Simulation summary

According to Meep, on r²SCAN+rVV10 with the gap of HSE06, SrReN3 (Pbcm) has an efficiency of a flat lens's zone at 633 nm of 79.8 %.